{"formula": "La2Fe2Al2C", "sg": "C2/m", "case": "biaxially strained by +0.8% in the (001) plane", "xc": "SevenNet-l3i5 (machine-learned potential)", "E(ε) − E(0) [meV/atom]": 1.145, "mean biaxial stress (tension positive) [GPa]": 1.236}
{"formula": "CuAlSe2", "sg": "P42/m", "case": "biaxially strained by +0.75% in the (001) plane", "xc": "MACE-MPA-0 (machine-learned potential)", "E(ε) − E(0) [meV/atom]": 0.182, "mean biaxial stress (tension positive) [GPa]": 0.136}
{"formula": "CsBrF6", "sg": "R-3m", "case": "+2.25% biaxial strain in the (11-20) plane", "xc": "r2SCAN", "E(ε) − E(0) [meV/atom]": 1.244, "mean biaxial stress (tension positive) [GPa]": 0.440}
{"formula": "LuCuSi", "sg": "P63mc", "case": "(0001) biaxial strain, ε_∥ = +3%, ε_⊥ = 0", "xc": "PET-OMat-S (machine-learned potential)", "E(ε) − E(0) [meV/atom]": 23.75, "mean biaxial stress (tension positive) [GPa]": 6.917}
{"formula": "tetragonal zircon BiVO4", "sg": "I41/amd", "case": "+1.6% biaxial strain in the (001) plane, other dimensions held", "xc": "MACE-MPA-0 (machine-learned potential)", "E(ε) − E(0) [meV/atom]": 4.623, "mean biaxial stress (tension positive) [GPa]": 2.924}
{"formula": "B4 MgSe", "case": "biaxially strained by +1.2% in the (10-10) plane", "xc": "PET-MAD-S 1.6 (machine-learned potential)", "E(ε) − E(0) [meV/atom]": 1.732, "mean biaxial stress (tension positive) [GPa]": 0.859}
{"formula": "2H-MoTe2", "case": "(0001) biaxial strain, ε_∥ = -3%, ε_⊥ = 0", "xc": "BEEF-vdW", "E(ε) − E(0) [meV/atom]": 22.89, "mean biaxial stress (tension positive) [GPa]": -4.722}
{"formula": "AlN", "sg": "F-43m", "case": "biaxially strained by +1% in the (001) plane", "xc": "MEAM (force field)", "E(ε) − E(0) [meV/atom]": 1.132, "mean biaxial stress (tension positive) [GPa]": 1.686}
{"formula": "CaPtPb2O6", "sg": "Cmmm", "case": "uniaxial strain ε = +4.5% along [100]", "xc": "MACE-MPA-0 (machine-learned potential)", "E(ε) − E(0) [meV/atom]": 12.94, "uniaxial normal stress (compression negative) [GPa]": 6.237}
{"formula": "GdCuO2", "sg": "P63/mmc", "case": "biaxially strained by -3% in the (0001) plane", "xc": "MACE-MPA-0 (machine-learned potential)", "E(ε) − E(0) [meV/atom]": 16.44, "mean biaxial stress (tension positive) [GPa]": -5.466}
{"formula": "ordered In0.75Ga0.25Se0.5S0.5", "sg": "R3m", "case": "biaxially strained by -1% in the (0001) plane", "xc": "PET-OMat-S+D3(BJ) (machine-learned potential)", "E(ε) − E(0) [meV/atom]": 1.399, "mean biaxial stress (tension positive) [GPa]": -0.902}
{"formula": "cubic ZnO2", "case": "biaxially strained by -4.5% in the (001) plane", "xc": "PBEsol", "remark": "doubtful: two programs disagree under PBEsol", "E(ε) − E(0) [meV/atom]": 37.22}